Calculations on In3GaP2Sb2 (Cm, monoclinic) (pressure: 2 GPa) with HSEsol yield a calculated smallest direct gap of 0.382 eV.